When Ga2RuO5 (space group P2/m) is calculated with DFT (r2SCAN), the theoretical density is 6.15 g/cm^3, the energy above the lowest-energy combination of other phases is 46 meV per atom and the cohesive energy is 4.98 eV/atom.
We ran hybrid DFT (HSE06) on HgCd3Te4 (space group P-43m) and found that its calculated smallest direct band-gap energy E_g,dir is 1.12 eV and its calculated energy gap including spin-orbit interaction is 0.82 eV. When Cd0.75Hg0.25Te (alloy, F-43m) is measured, the optical gap is 1.15 eV (film, electrodeposited as x = 0.72, annealed at 300 C with Hg loss, optical absorption) and the optical gap is 1.03 eV (film, electrodeposited, annealed at 300 C, optical absorption).
We ran DFT (r2SCAN) on the (100) surface of Pb2ScOsO6 (space group C2/m) and found that its surface formation energy is 0.9 J m⁻².
We ran DFT (r2SCAN) on Ru2Cu4Si (space group R-3m) and found that its largest atom-resolved magnetic moment is 0.17 Bohr magnetons, its saturation magnetic polarisation J_s is 0.05 T and its modulus of the electron spin polarization P(E_F) is 9 %.